Calculated properties

Crystal, Space group, Case, Theory, Result
Ba2O4Si (010), P2_1/m, film 14.2 angstroms in thickness, HSE, calculated bandgap energy 4.81 eV
Zr2Zn3Al3, Pmmm, "Hf substituting for Zr, 1 in 8", r²SCAN, substitutional energy 0.36 eV